{"compound": "wurtzite AlN", "system": "Y dopant on an Al site neighboring a Ga dopant on an Al site, +1 charge state, S = 1/2, symmetry close to C1", "method": "HSE06 hybrid DFT", "net spin on all the Al atoms [electrons]": 0.00, "net spin on all the Ga atoms [electrons]": -0.01, "net spin on all the N atoms [electrons]": 0.96, "net spin on all the Y atoms [electrons]": 0.05}
{"compound": "alpha-Al₂O₃", "system": "Mg dopant on an Al site neighboring a C dopant on an Al site, charge state +2, total spin 1, approximate point group C1", "method": "r2SCAN on HSE06 geometries", "net spin on all the Al atoms [electrons]": -0.03, "net spin on all the C atoms [electrons]": 0.00, "net spin on all the Mg atoms [electrons]": 0.00, "net spin on all the O atoms [electrons]": 2.03}